Within r2SCAN+rVV10, zinc-blende silver(I) iodide(110) is found to have an E_vac − E_VBM of 6.15 eV. tetragonal PbCuOSe (I4/mmm) was studied in r²SCAN, where its net magnetization equals 0.00 μB per atom. Cu2InBSe4 (I-4) was studied in r²SCAN, where its κL along a at 300 K (BTE, r2SCAN) equals 3.34 W/mK, its b-axis lattice thermal conductivity at 300 K from the Boltzmann transport equation with r2SCAN equals 3.34 W/mK, its r2SCAN BTE lattice thermal conductivity along c at 300 K equals 3.23 W/mK, its phonon mean-free-path at a normalised accumulated thermal conductivity of 0.5 at 300 K (Peierls–Boltzmann equation, r²SCAN) equals 70.4 nm, its r2SCAN-BTE orientationally averaged lattice thermal conductivity at 300 K in the isotopically pure limit equals 3.37 W/mK and its 4ph scattering rate Γ_4ph normalised by the total rate for heat-carrying modes at 300 K (BTE with r2SCAN force constants) equals 11.2 %. hexagonal WTe(11-20) (P63/m) was studied in r2SCAN+rVV10, where its workfunction equals 5.02 eV. rhombohedral CdInPS (R3m) was studied in r²SCAN, where its average volume per atom equals 25.6 Å³ per atom. Within r2SCAN+rVV10, quasi-harmonic to first order, Na3Bi (Fm-3m) is found to have an αV/3 at 300 K (r2SCAN) of 43.8 ×10⁻⁶ K⁻¹, a r2SCAN-calculated mean Grüneisen constant at 300 K of 1.90 and a r2SCAN thermal pressure coefficient at 300 K of 2.80 MPa/K. tetragonal zinc phosphide (Zn3P2) (P42/nmc) (temperature: 300) was studied in Boltzmann equation in PET-MAD, on a structure that the potential relaxed and DFT didn't, where its ratio of coherences' conductivity κC to total lattice thermal conductivity at 300 K (Boltzmann equation, machine-learned force field) equals 54.16 %, its τ_4ph⁻¹/τ_tot⁻¹ for heat-carrying phonons at T = 300 K (machine-learned potential, Boltzmann equation) equals 21.5 %, its phonon mean free path at which the normalized cumulative κL reaches 0.5 (BTE with an MLFF, T = 300 K) equals 1.4 nm, its phonon thermal conductivity along a at 300 K from the BTE with MLIP force constants equals 0.85 W/mK, its b-axis lattice thermal conductivity at 300 K (machine-learned interatomic potential, phonon BTE) equals 0.85 W/mK and its lattice thermal conductivity along [001] at 300 K obtained by solving the BTE with MLIP force constants equals 0.64 W/mK. Within GGA-PBEsol, ScMgRuAu (F-43m) is found to have a formation energy per atom of -0.45 eV per atom. Within r2SCAN+rVV10, orthorhombic TcGa2Ge (Cmce) is found to have an average volume per atom of 18.1 Å³ per atom. Within anisotropic Eliashberg theory in r2SCAN, hexagonal Mg4BeB7 (P-6m2) (spin-orbit: if heavy) is found to have a Tc (anisotropic Eliashberg, r2SCAN, any SOC correction included) of 26.7 K. MnIn (P4/mmm) was studied in r²SCAN, where its net magnetization equals 0.00 μB per atom. Sn8Si4TeSe5S10 (P1) was studied in r2SCAN+rVV10, where its G-modulus equals 12 GPa and its tensile modulus equals 31 GPa. Within r²SCAN, tetragonal ZrNb2C3(111) (P4/nmm) is found to have a workfunction of 3.34 eV. 2H-YCuO2 (temperature: 300) was studied in r2SCAN+U, where its largest eigenvalue of κ_lat (r2SCAN+U, phonon BTE, T = 300 K) equals 28.18 W/mK, its average κL at 300 K without isotope scattering (r2SCAN+U, phonon BTE) equals 22.88 W/mK, its relative weight of four-phonon processes in the scattering of heat-conducting phonons at 300 K (r2SCAN+U Boltzmann transport) equals 12.3 %, its Λ50 (r2SCAN+U phonon BTE, 300 K) equals 156.2 nm, its κph,a (300 K, r2SCAN+U BTE) equals 19.61 W/mK and its κ_lat,b (300 K, BTE, r²SCAN+U) equals 19.61 W/mK. Within HSE, GaV(BO3)2 (R-3) is found to have a computed energy gap of 3.54 eV. SrFe2O4 (Pnma) (gap: HSE06, wavelength: 193, thickness: 500) was studied in r2SCAN+U with independent particles and HSE06's gap, at long wavelengths, where its independent-particle refractive index in the long-wavelength limit equals 2.19 and its zero-frequency birefringence at the independent-particle level equals 0.067.